| crystal | symmetry | system | theory | remark | formation energy per atom [eV atom⁻¹] |
|---|---|---|---|---|---|
| Co2TiAsP | No. 156 | SL with (m, n) = (3, 3) | SevenNet-l3i5 (machine-learned potential) | - | -0.7 |
| CsGdSe2 | R-3m | - | DFT (r2SCAN) | doubtful: it includes the strain energy of another functional's geometry | -2.0 |
| CoHfB3 | No. 63 | - | DFT (r2SCAN) | - | -0.7 |
| KCsCAs2 | No. 8 | SL with (m, n) = (1, 1) | PET-OMAD-S (machine-learned potential) | - | 0.1 |
| VTaTiZrN2 | No. 25 | SL with (m, n) = (1, 1) | DFT (PBEsol) | - | -1.3 |
| In2SeS | No. 10 | SL with (m, n) = (1, 1) | r²SCAN+D4 | - | -0.7 |
| BiTaTi | No. 129 | - | hybrid DFT (HSE06) | - | 0.0 |
| Pd3Mo | No. 139 | - | DFT (PBEsol) | - | -0.1 |
| PbSnW6 | No. 200 | SL with (m, n) = (1, 1) | AM05 | - | 0.6 |
| PdRuY | No. 74 | - | DFT (PBEsol) | - | -0.5 |
| PdNiCo2Hf4 | No. 25 | SL with (m, n) = (1, 1) | hybrid DFT (HSE06) | doubtful: it includes the strain energy of another functional's geometry | -0.4 |
| Pb2SrBaBr2 | No. 160 | SL with (m, n) = (1, 1) | DFT (r2SCAN) | - | -1.5 |
| Mo3Nb | No. 123 | - | DFT (r2SCAN) | - | -0.1 |
| WMoBa2O8 | No. 82 | SL with (m, n) = (1, 1) | MS2 | doubtful: it includes the strain energy of another functional's geometry | -2.6 |
| Au2NiSr | No. 160 | - | PET-OMat-S (machine-learned potential) | - | -0.4 |
| TiCr2Te4 | No. 12 | - | PET-OMat-S (machine-learned potential) | - | -0.4 |
| MoTiS2Te2 | No. 156 | - | rVV10 | - | -0.7 |
| Pt3Pd3Nb2 | No. 59 | SL with (m, n) = (2, 2) | r²SCAN+D3(BJ) | - | -0.6 |
| WVC2 | No. 44 | - | SCAN | doubtful: it includes the strain energy of another functional's geometry | -0.1 |
| Ta2Nb2C3 | R3m | 4 + 4 superlattice | DFT (r2SCAN) | - | -0.7 |
| Sr4SbBiO | I4mm | - | hybrid DFT (HSE06) | doubtful: two programs disagree under PBEsol | -1.7 |
| Zr3N | No. 167 | - | SCAN+rVV10 | doubtful: it includes the strain energy of another functional's geometry | -1.1 |
| GaZnPd4Zr2 | No. 164 | SL with (m, n) = (1, 1) | SCAN | doubtful: it includes the strain energy of another functional's geometry | -0.8 |
| Ga4Pd2La2SiGe | No. 31 | SL with (m, n) = (2, 2) | SevenNet-0 (machine-learned potential) | doubtful: the cells may differ in a second way, such as a distortion that only some of them made, so their differences needn't come from the stated change | -0.7 |